Computed values

Si_2O≡Si dangling bond near the Si(001)/HfO$_2$ interface, 0.4 Å into the Si from interface 1, the upper (001) face of Si against HfO2, total charge 0, reaction: Si• + H2O → Si-OH + H; HISS (remark: one path at one site in one model; the released atom ends up bonded, not free; an end point may not be fully relaxed; not checked against measurements); formation energy of the final state from the neutral dangling bond and gas-phase H$_2$O: -0.47 eV